Calculated properties

Calculations on Hf2ZrS4Se2 in C2/m with r²SCAN+D3(BJ) (remark: doubtful) yield an electron effective mass m* of 0.61 m₀. With LDA, we obtain for an ultrathin sheet of CrSiTe3 in R-3, No. 148 (2 monolayers) an electron effective mass m* of 0.61 m₀. With PBE+D3(BJ), we obtain for an ultrathin sheet of ordered Hf0.75Zr0.25Se2 in P-3m1, No. 164 (2 monolayers) an electron effective mass m* of 0.32 m₀. Calculations on ordered InSe0.5S0.5 in P-3m1, No. 164 with LDA yield an electron effective mass m* of 0.07 m₀. With r²SCAN, we obtain for Cs2H4AsPO8 in Pm, No. 6 an electron effective mass m* of 0.56 m₀. Calculations on ordered W0.5Mo0.5Te2 in Pmma, No. 51 with LDA (remark: doubtful) yield an electron effective mass m* of 0.48 m₀. With LDA, we obtain for a sheet of ZrSSe in C2/m (1 layer) (remark: doubtful: the k-points may have missed a band edge, or a crossing of bands) an electron effective mass m* of 0.44 m₀. With PBE+D3(BJ), we obtain for the lutetium aluminum gallium oxide Lu4AlGa3O12 in R3, No. 146 an electron effective mass m* of 0.34 m₀.